{"compound": "amorphous In-Ga-O with In:Ga = 2:1", "system": "In atom (bonded to 7 O; 3.90 Å from the defect) at an O vacancy (charge 0; the missing O was bonded to 4 In; nearest metals In at 1.8 Å, In at 1.9 Å, In at 2.4 Å, In at 2.5 Å and Ga at 3.5 Å)", "method": "HSE06 on r2SCAN geometries", "remark": "such values missed their lab check, which had only other elements; a learned potential made the glass", "C_Q(¹¹⁵In) [MHz]": -254}
{"compound": "amorphous InGaZnO_x (In/Ga/Zn molar ratio 10/1/1)", "system": "In atom (bonded to 6 O; 3.01 Å from the defect) at interstitial H (charge -1; as H on metal; nearest metals In at 1.8 Å, In at 2.6 Å, In at 2.9 Å, In at 3.0 Å and In at 3.1 Å)", "method": "DFT (r2SCAN)", "remark": "such values missed their lab check, which had only other elements; a learned potential made the glass; the structure isn't a minimum in HSE06; usually not the lowest form at this charge", "C_Q(¹¹⁵In) [MHz]": 221, "η (EFG)": 0.80}
{"compound": "a-InGaZnO₄ model prepared by cooling at 3 K/ps", "system": "In atom (bonded to 6 O; 3.65 Å from the defect) at an O vacancy with one H 2.3 Å away (charge -1; as H on metal; the missing O was bonded to 2 In and 1 Ga; the metals nearest to the vacant site are Ga at 1.4 Å, In at 1.8 Å, In at 2.2 Å, Ga at 3.3 Å and Zn at 3.5 Å)", "method": "DFT (r2SCAN)", "remark": "such values missed their lab check, which had only other elements; a learned potential made the glass; metals trap two of the electrons, and in HSE06 such forms are almost never as stable as charge +1", "C_Q(¹¹⁵In) [MHz]": 226, "η (EFG)": 0.34}
{"compound": "amorphous In-Zn-O with In:Zn = 5:1", "system": "In atom (bonded to 6 O at 2.09 to 2.45 Å), defect-free, quenched sample 6", "method": "r2SCAN with semicore states", "remark": "such values missed their lab check, which had only other elements; a learned potential made the glass", "C_Q(¹¹⁵In) [MHz]": 252}
{"compound": "amorphous-phase In₂O₃", "system": "In atom (bonded to 5 O; to 6 O without the defect; 2.48 Å from the defect) at an O vacancy (charge +2; the missing O was bonded to 4 In; nearest metals In at 2.5 Å, In at 2.5 Å, In at 2.5 Å, In at 2.7 Å and In at 3.5 Å)", "method": "LAK on r2SCAN geometries", "remark": "such values missed their lab check, which had only other elements; a learned potential made the glass", "C_Q(¹¹⁵In) [MHz]": 238}
{"compound": "amorphous In-Ga-O with In:Ga = 3:1", "system": "In atom (bonded to 5 O; to 6 O without the defect; 2.55 Å from the defect) at an O vacancy holding two H (charge 0; as two H on metals; the missing O was bonded to 2 In and 2 Ga; nearest metals Ga at 1.8 Å, In at 2.3 Å, Ga at 2.5 Å, In at 2.6 Å and Ga at 3.5 Å)", "method": "LAK on r2SCAN geometries", "remark": "such values missed their lab check, which had only other elements; a learned potential made the glass; the sign means little, as η is near 1", "C_Q(¹¹⁵In) [MHz]": -217}
{"compound": "amorphous In-Zn-O with In:Zn = 1:2", "system": "In atom (bonded to 5 O; to 6 O without the defect; 3.86 Å from the defect) at interstitial H (charge -1; as a hydroxyl; nearest metals Zn at 2.4 Å, Zn at 2.5 Å, In at 2.9 Å, Zn at 3.0 Å and In at 3.1 Å)", "method": "DFT (r2SCAN)", "remark": "such values missed their lab check, which had only other elements; a learned potential made the glass; it may ionize in a larger cell; metals trap two of the electrons, and in HSE06 such forms are almost never as stable as charge +1; includes a lasting rearrangement of the glass", "C_Q(¹¹⁵In) [MHz]": 159, "η (EFG)": 0.56}
{"compound": "amorphous In-Ga-Zn oxide (In:Ga:Zn = 5:1:6)", "system": "In atom (bonded to 5 O and 1 H; to 5 O without the defect; 2.19 Å from the defect) at an O vacancy holding one H (charge -1; as H on metal; the missing O was bonded to 3 In and 1 Ga; nearest metals In at 2.2 Å, In at 2.6 Å, Ga at 2.7 Å, In at 2.8 Å and In at 3.3 Å)", "method": "HSE06 on r2SCAN geometries", "remark": "such values missed their lab check, which had only other elements; a learned potential made the glass; it may ionize in a larger cell; metals trap two of the electrons, and in HSE06 such forms are almost never as stable as charge +1", "C_Q(¹¹⁵In) [MHz]": 224}
{"compound": "amorphous In-Ga oxide (In:Ga = 1:1)", "system": "In atom (bonded to 5 O; 3.58 Å from the defect) at an O vacancy (charge 0; the missing O was bonded to 1 In and 2 Ga; nearest metals Ga at 1.5 Å, Ga at 1.7 Å, In at 2.3 Å, In at 3.5 Å and In at 3.6 Å)", "method": "HSE06 on r2SCAN geometries", "remark": "such values missed their lab check, which had only other elements; a learned potential made the glass", "C_Q(¹¹⁵In) [MHz]": 415}
{"compound": "amorphous In-Zn-O with In:Zn = 2:1", "system": "In atom (bonded to 6 O; 3.62 Å from the defect) at interstitial H (charge -1; as H on metal; nearest metals In at 1.7 Å, Zn at 1.8 Å, In at 2.1 Å, In at 3.3 Å and In at 3.4 Å)", "method": "HSE06 on r2SCAN geometries", "remark": "such values missed their lab check, which had only other elements; a learned potential made the glass; usually not the lowest form at this charge; the sign means little, as η is near 1", "C_Q(¹¹⁵In) [MHz]": 237}
{"compound": "amorphous InGaZnO_x (In/Ga/Zn molar ratio 3/1/1)", "system": "In atom (neighbours O at 2.15, 2.18, 2.21, 2.23, 2.24 and 2.29 Å; nearest metal Zn at 3.14 Å; 2.35 Å from the defect) at interstitial H (charge +1; as a hydroxyl; nearest metals In at 2.4 Å, Zn at 2.5 Å, Zn at 2.6 Å, In at 2.6 Å and In at 2.6 Å)", "method": "HSE06 on r2SCAN geometries", "remark": "such values missed their lab check, which had only other elements; a learned potential made the glass", "C_Q(¹¹⁵In) [MHz]": 192, "η (EFG)": 0.16}
{"compound": "amorphous InGaZnO_x (In/Ga/Zn molar ratio 3/2/1)", "system": "In atom (bonded to 4 O and 1 H; to 6 O without the defect; 1.88 Å from the defect) at an O vacancy holding two H (charge 0; as two H on metals; the missing O was bonded to 3 In and 1 Ga; nearest metals In at 2.1 Å, Ga at 2.2 Å, In at 2.4 Å, In at 2.4 Å and Ga at 3.7 Å)", "method": "DFT (r2SCAN)", "remark": "such values missed their lab check, which had only other elements; a learned potential made the glass", "C_Q(¹¹⁵In) [MHz]": 341, "η (EFG)": 0.38}
{"compound": "amorphous In-Ga-O with In:Ga = 1:2", "system": "In atom (neighbours O at 2.08, 2.10, 2.14, 2.14 and 2.45 Å; nearest metal Ga at 2.99 Å; 2.11 Å from the defect) at an O vacancy (charge +2; the missing O was bonded to 2 In and 1 Ga; nearest metals In at 2.1 Å, Ga at 2.2 Å, In at 2.5 Å, In at 2.9 Å and In at 3.1 Å)", "method": "DFT (r2SCAN)", "remark": "such values missed their lab check, which had only other elements; a learned potential made the glass; includes a lasting rearrangement of the glass", "C_Q(¹¹⁵In) [MHz]": 353, "η (EFG)": 0.16}